First-principles data

When a S–Ti defect pair (S$_\text{O}$–Ti$_\text{Hf}$) in monoclinic HfO$_2$ (charge +1, spin 1/2, on the O site with 3 Hf at a mean 2.08 Å, about C1 symmetry, nucleus: Hf with 6 O at 2.07 to 2.19 Å and 1 S at 2.49 Å, 2.49 Å from the atom with the most spin) is calculated with PBEsol on HSE06 geometries (remark: this charge is never the stable one), the Voronoi spin population of the atom is 0.003 electrons.
We ran DD-PBE0 on HSE06 geometries on Tc substituting for Si (Tc$_\text{Si}$) in 4H-SiC (4H polytype, charge +1, spin 1, on the quasi-cubic site of Si, about C3v symmetry, nucleus: Tc with 4 C at 1.97 to 1.99 Å, part of the defect and with the most spin) and found that its Voronoi spin population of the atom is 1.505 electrons.
We ran r²SCAN on HSE06 geometries on a Mn interstitial defect (Mn$_\text{i}$) in zinc-blende SiGe (an ordered alloy, charge 0, spin 3/2, about C3v symmetry, nucleus: Ge with 4 Si at 2.38 to 2.40 Å, 4.9 Å from the atom with the most spin) (remark: the ground state is unsure) and found that its Voronoi spin population of the atom is 0.018 electrons.
We ran r²SCAN on HSE06 geometries on Os substituting for Zn (Os$_\text{Zn}$) in ZnO (charge +1, spin 3/2, about Cs symmetry, nucleus: Os with 5 O at 1.96 to 2.25 Å, part of the defect and with the most spin) (remark: the ground state is unsure) and found that its Voronoi spin population of the atom is 2.105 electrons.
When Re substituting for Si (Re$_\text{Si}$) in beta-Si$_3$N$_4$ (charge 0, spin 1/2, about Cs symmetry, nucleus: Si with 4 N at 1.72 to 1.73 Å, 5.28 Å from the atom with the most spin, mean of 2 alike) is calculated with r²SCAN on HSE06 geometries, the Voronoi spin population of the atom is 0.001 electrons.
When an Al–Si defect pair (Al$_\text{Zr}$–Si$_\text{Hf}$) in HfZrO$_4$ (Pc, #7) (polar orthorhombic phase, Hf and Zr in alternate (001) planes, charge 0, spin 1/2, about C1 symmetry, nucleus: Si with 6 O at 1.74 to 1.86 Å, part of the defect, 1.79 Å from the atom with the most spin) is calculated with PBEsol on HSE06 geometries (remark: a lower, rearranged state exists), the Voronoi spin population of the atom is -0.009 electrons.
We ran HSE06 hybrid DFT on a Te–Zn defect pair (Te$_\text{Si}$–Zn$_\text{Si}$) in Si (charge +1, spin 1/2, about Cs symmetry, nucleus: Si with 4 Si at 2.35 to 2.36 Å, 3.78 Å from the atom with the most spin, mean of 2 alike) (remark: probably depends on the cell's size) and found that its Voronoi spin population of the atom is 0.015 electrons and its p-projected spin magnetization within the atom's PAW sphere is 0.007 electrons.
We ran r²SCAN on HSE06 geometries on a La–Si defect pair (La$_\text{Hf}$–Si$_\text{Hf}$) in hafnon (HfSiO$_4$) (charge -2, spin 1/2, about C1 symmetry, nucleus: Hf with 8 O at 2.00 to 2.36 Å, 3.94 Å from the atom with the most spin) and found that its Voronoi spin population of the atom is 0.002 electrons.
We ran r²SCAN on HSE06 geometries on an Al–H defect pair (Al$_\text{Ti}$–H$_\text{i}$) in tetragonal SrTiO$_3$ (charge +1, spin 1/2, about C1 symmetry, nucleus: Sr with 1 H at 2.44 Å and 11 O at 2.54 to 2.87 Å, 2.85 Å from the atom with the most spin) (remark: some of the distortion may be the host's own) and found that its Voronoi spin population of the atom is -0.004 electrons.
We ran HSE06 hybrid DFT on a Ga–vacancy defect pair (Ga$_\text{Zr}$–Va$_\text{O}$) in m-ZrO$_2$ (charge -2, spin 1/2, on the O site with 3 Zr at a mean 2.09 Å, about C1 symmetry, nucleus: Zr with 7 O at 2.04 to 2.27 Å, 3.46 Å from the atom with the most spin) and found that its Voronoi spin population of the atom is 0.012 electrons, its s-orbital spin population in the atom's PAW sphere is 0.003 electrons and its d-projected spin magnetization within the atom's PAW sphere is 0.009 electrons.
We ran DD-PBE0 on HSE06 geometries on P on Ga's site in zinc-blende GaP (F-43m) (charge -1, spin 1/2, about C3v symmetry, nucleus: Ga with 4 P at 2.35 to 2.37 Å, 3.99 Å from the atom with the most spin, mean of 6 alike) and found that its Voronoi spin population of the atom is 0.008 electrons.
When Mn on Ti's site in anatase TiO2 (I41/amd) (charge -2, spin 5/2, about D2d symmetry, nucleus: Mn with 6 O at 2.05 to 2.19 Å, part of the defect and with the most spin) is calculated with PBEsol on HSE06 geometries, the Voronoi spin population of the atom is 4.252 electrons.